DFT results

formula	symmetry	system	functional	remark	result
non-crystalline InGaZnO₄	-	In atom (neighbours O at 2.09, 2.11, 2.12, 2.25 and 2.28 Å; nearest metal Zn at 3.06 Å; 4.1 Å from the defect) at an O vacancy holding one H (charge 0; as H on metal; the missing O was bonded to 1 In, 1 Ga and 2 Zn; nearest metals Ga at 2.0 Å, Zn at 2.2 Å, In at 2.3 Å, Zn at 2.4 Å and In at 3.5 Å)	HSE06 on r²SCAN geometries	not checked against measurements; a learned potential made the glass; it may ionize in a larger cell; this method's Ga and In couplings were 30 to 70% too small in two measured radicals; the isotropic part lacks core polarization; this form is never the stable one in HSE06	isotropic hyperfine parameter a for In-115 190 MHz; smallest-magnitude eigenvalue of the In-115 hyperfine matrix 185 MHz; ¹¹⁵In hyperfine coupling tensor principal component (intermediate in magnitude) 186 MHz; largest-magnitude principal value of the ¹¹⁵In hyperfine tensor 198 MHz
ordered Hf₀.₅Zr₀.₅O₂	P1̄	tungsten interstitial defect (Wᵢ), alloy with ordered site occupancies	HSE06 hybrid DFT	a lower state may be missing; this method missed its lab check	lowest charge state that is stable -2 e
O vacancy with 2 H atoms added near the interface between amorphous Al₂O₃ and β-Ga₂O₃(2̄01)	-	3.1 Å from interface 1 on the amorphous Al₂O₃ side	HSE06 hybrid DFT	one site in one model; the passivant doesn't stay bonded at the defect; its depth differs with its charge	net spin magnetic moment in charge state +4 0.00 μ_B
monoclinic ZrO₂	-	carbon–gallium defect pair (C_{O}–Ga_{Zr}), charge +2, at a 3-fold site of O, C1 symmetry, local vibrational mode: the highest of 2	r2SCAN meta-GGA	its lab check passed, but had no case like this	¹²C→¹³C isotope shift of the harmonic frequency for the defect's C atom -29.9 1/cm; Δω_harm (¹⁶O → ¹⁸O at an O site 1.34 Å from the defect C) -13.9 1/cm
lone Au ad-atom directly on TaC(100), with no layer in between	-	-	transition-state theory on rev-vdW-DF2 with r²SCAN+rVV10's prefactor	the same calculation in r2SCAN+rVV10 missed its lab check on barriers; only a scale, as the barrier is under 3 kT	single-path hopping rate in the most favorable direction at 25 °C 8.1e+10 s⁻¹; single-path hopping rate in the most favorable direction at 100 °C 1.4e+11 s⁻¹; single-path hopping rate in the most favorable direction at 250 °C 2.6e+11 s⁻¹; single-path hopping rate in the most favorable direction at 400 °C 3.7e+11 s⁻¹
Si-doped polar orthorhombic (Pca2_1) Hf₀.₅Zr₀.₅O₂ with Si on 6.25% of the cation sites and uncompensated vacancies on 1.56% of the O sites	-	stress-free boundary conditions, one quasirandom Hf₁₅Zr₁₅Si₂O₆₃ simulation cell, whole-cell polarization switching that swaps polar and spacer layers	HSE06 on r²SCAN+rVV10 geometries	not checked against measurements	ΔEsw (switching barrier) 31.3 meV per formula unit
an O vacancy with added F near the interface of orthorhombic Hf0.5Zr0.5O2(100) on amorphous SiO2	-	3.0 Å into the orthorhombic Hf0.5Zr0.5O2 from interface 1	HSE06 hybrid DFT	one site in one model	net spin magnetic moment in charge state +1 0.00 μ_B; nearest-neighbor distance of the F atom, to Zr, charge state +1 2.182 Å; IAO atomic charge of F for the defect in charge state +1 -0.51 e
orthorhombic Si₂CN₄	Aea2	molybdenum interstitial defect (Moᵢ)	DD-RSH-CAM	a lower state may be missing; less sure for a partly filled d or f shell; this method missed its lab check	(2+/3+) defect level above the top of the valence band 1.48 eV; (2+/3+) defect level below the bottom of the conduction band 5.98 eV; (0/2+) defect level above the top of the valence band 3.43 eV; (0/2+) defect level below the bottom of the conduction band 4.03 eV; (1−/0) defect level above the top of the valence band 4.48 eV; (1−/0) defect level below the bottom of the conduction band 2.98 eV